Calculated properties

Crystal & Symmetry & Theory & Result \\
\hline
ZrPuN₂Te & P2₁/m, monoclinic & r2SCAN & states at the Fermi level per eV per atom of its element (Pu 6d) 0.013; states at the Fermi level per eV per atom of its element (Pu 5f) 0.39; states at the Fermi level per eV per atom of its element (Zr 4d) 0.015; states at the Fermi level per eV per atom of its element (N 2p) 0.008; states at the Fermi level per eV per atom of its element (Te 5s) 0.001; states at the Fermi level per eV per atom of its element (Te 5p) 0.054 \\
tantalum ruthenium boride Ta₂Ru₆B & Fm3̄m, cubic & r2SCAN & states at the Fermi level per eV per atom of its element (Ta 5d) 0.21; states at the Fermi level per eV per atom of its element (Ru 4d) 0.78; states at the Fermi level per eV per atom of its element (B 2p) 0.10 \\
Cs₃Au₂ intermetallic & Pnma, orthorhombic & r2SCAN & states at the Fermi level per eV per atom of its element (Au 5d) 0.010 \\
copper zirconium titanium selenide CuZrTiSe₄ & Imma, orthorhombic & r2SCAN & states at the Fermi level per eV per atom of its element (Cu 3d) 0.081; states at the Fermi level per eV per atom of its element (Zr 4d) 0.48; states at the Fermi level per eV per atom of its element (Ti 3d) 1.76; states at the Fermi level per eV per atom of its element (Se 4p) 0.093 \\
Ru2NbGa & P4/mmm & r2SCAN & states at the Fermi level per eV per atom of its element (Ru 4d) 0.32; states at the Fermi level per eV per atom of its element (Nb 4d) 0.72; states at the Fermi level per eV per atom of its element (Ga 4s) 0.029; states at the Fermi level per eV per atom of its element (Ga 4p) 0.039 \\
calcium ruthenium boride Ca₂Ru₃B₅ & C2, monoclinic & r2SCAN & states at the Fermi level per eV per atom of its element (Ca 3d) 0.20; states at the Fermi level per eV per atom of its element (Ru 4d) 0.35; states at the Fermi level per eV per atom of its element (B 2p) 0.13 \\
yttrium iron silicide Y₂Fe₃Si₅ & Ibam, orthorhombic & r2SCAN & states at the Fermi level per eV per atom of its element (Y 4d) 0.24; states at the Fermi level per eV per atom of its element (Fe 3d) 0.55; states at the Fermi level per eV per atom of its element (Si 3p) 0.11 \\
hafnium cobalt germanide HfCoGe₂ & P4/nmm, tetragonal & r2SCAN & states at the Fermi level per eV per atom of its element (Hf 5d) 0.43; states at the Fermi level per eV per atom of its element (Co 3d) 0.62; states at the Fermi level per eV per atom of its element (Ge 4s) 0.037; states at the Fermi level per eV per atom of its element (Ge 4p) 0.20 \\
BaNiAuSn₂ intermetallic & P4/nmm, tetragonal & r2SCAN & states at the Fermi level per eV per atom of its element (Ba 5d) 0.53; states at the Fermi level per eV per atom of its element (Ni 3d) 0.55; states at the Fermi level per eV per atom of its element (Au 5d) 0.12; states at the Fermi level per eV per atom of its element (Sn 5s) 0.046; states at the Fermi level per eV per atom of its element (Sn 5p) 0.54 \\
pyrite-type RhSe2 & Pa-3 & r2SCAN & states at the Fermi level per eV per atom of its element (Rh 4d) 1.01; states at the Fermi level per eV per atom of its element (Se 4p) 0.49 \\
Ce2Mn2C3 & C2/m & r2SCAN & states at the Fermi level per eV per atom of its element (Ce 5d) 0.23; states at the Fermi level per eV per atom of its element (Ce 4f) 1.00; states at the Fermi level per eV per atom of its element (Mn 3d) 0.37; states at the Fermi level per eV per atom of its element (C 2p) 0.061 \\
Ca2Pt4GeSi3 & P-4m2 & r2SCAN & states at the Fermi level per eV per atom of its element (Ca 3d) 0.32; states at the Fermi level per eV per atom of its element (Pt 5d) 0.30; states at the Fermi level per eV per atom of its element (Ge 4s) 0.029; states at the Fermi level per eV per atom of its element (Ge 4p) 0.30; states at the Fermi level per eV per atom of its element (Si 3p) 0.40 \\
Co₅Mg₂GeB₂ & P4/mbm, tetragonal & r2SCAN & states at the Fermi level per eV per atom of its element (Co 3d) 0.38; states at the Fermi level per eV per atom of its element (Ge 4s) 0.004; states at the Fermi level per eV per atom of its element (Ge 4p) 0.093; states at the Fermi level per eV per atom of its element (B 2p) 0.082 \\
NiAuIn2 & Imm2 & r2SCAN & states at the Fermi level per eV per atom of its element (Ni 3d) 0.57; states at the Fermi level per eV per atom of its element (Au 5d) 0.078; states at the Fermi level per eV per atom of its element (In 5s) 0.076; states at the Fermi level per eV per atom of its element (In 5p) 0.35 \\
RhZn₄Ga intermetallic & C2/c, monoclinic & r2SCAN & states at the Fermi level per eV per atom of its element (Rh 4d) 0.31; states at the Fermi level per eV per atom of its element (Zn 3d) 0.006; states at the Fermi level per eV per atom of its element (Ga 4s) 0.023; states at the Fermi level per eV per atom of its element (Ga 4p) 0.28 \\
La₄CNCl₂ & P2/m, monoclinic & r2SCAN & states at the Fermi level per eV per atom of its element (La 5d) 0.53; states at the Fermi level per eV per atom of its element (La 4f) 0.073; states at the Fermi level per eV per atom of its element (C 2p) 0.054; states at the Fermi level per eV per atom of its element (N 2p) 0.021; states at the Fermi level per eV per atom of its element (Cl 3p) 0.020 \\
Y₈RhPt₅ intermetallic & I4̄, tetragonal & r2SCAN & states at the Fermi level per eV per atom of its element (Y 4d) 0.57; states at the Fermi level per eV per atom of its element (Rh 4d) 0.19; states at the Fermi level per eV per atom of its element (Pt 5d) 0.11 \\
tantalum oxide Ta₁₁O₂ & P1, triclinic & r2SCAN & states at the Fermi level per eV per atom of its element (Ta 5d) 0.63; states at the Fermi level per eV per atom of its element (O 2p) 0.064 \\
calcium magnesium platinum oxide Ca₂MgPtO₆ & P2₁/c, monoclinic & r2SCAN & states at the Fermi level per eV per atom of its element (Ca 3d) 0.050; states at the Fermi level per eV per atom of its element (Pt 5d) 1.14; states at the Fermi level per eV per atom of its element (O 2p) 0.36 \\
LaAu₆In intermetallic & Pmm2, orthorhombic & r2SCAN & states at the Fermi level per eV per atom of its element (La 5d) 0.72; states at the Fermi level per eV per atom of its element (La 4f) 0.087; states at the Fermi level per eV per atom of its element (Au 5d) 0.081; states at the Fermi level per eV per atom of its element (In 5s) 0.13; states at the Fermi level per eV per atom of its element (In 5p) 0.42 \\
CaLaNiPd intermetallic & Amm2, orthorhombic & r2SCAN & states at the Fermi level per eV per atom of its element (Ca 3d) 0.32; states at the Fermi level per eV per atom of its element (La 5d) 0.78; states at the Fermi level per eV per atom of its element (La 4f) 0.075; states at the Fermi level per eV per atom of its element (Ni 3d) 0.29; states at the Fermi level per eV per atom of its element (Pd 4d) 0.095 \\
Ti2IrAl3 & P63/mmc & r2SCAN & states at the Fermi level per eV per atom of its element (Ti 3d) 0.94; states at the Fermi level per eV per atom of its element (Ir 5d) 0.42; states at the Fermi level per eV per atom of its element (Al 3p) 0.16 \\
hafnium tungsten silicide Hf₂WSi₂ & P4/mbm, tetragonal & r2SCAN & states at the Fermi level per eV per atom of its element (Hf 5d) 0.25; states at the Fermi level per eV per atom of its element (W 5d) 0.52; states at the Fermi level per eV per atom of its element (Si 3p) 0.066 \\
La₄AsSeS₂ & P2/m, monoclinic & r2SCAN+rVV10 & states at the Fermi level per eV per atom of its element (La 5d) 0.65; states at the Fermi level per eV per atom of its element (La 4f) 0.15; states at the Fermi level per eV per atom of its element (As 4s) 0.001; states at the Fermi level per eV per atom of its element (As 4p) 0.092; states at the Fermi level per eV per atom of its element (Se 4p) 0.064; states at the Fermi level per eV per atom of its element (S 3p) 0.048 \\